Computed values

Formula & Space group & Theory & Result \\
\hline
YNiPdIn & F-43m & r²SCAN & interband part of Im ε(ω) at a photon energy of 3 eV 3.7; interband part of Im ε(ω) at a photon energy of 5 eV 11 \\
calcium ruthenium silicide (CaRu$_2$Si$_2$) & I4/mmm & r²SCAN & L* (CIELAB colour) 74; a* (CIELAB colour) -3; CIELAB yellow-blue coordinate b* 8; chroma in the CIE L*a*b* colour space 9 \\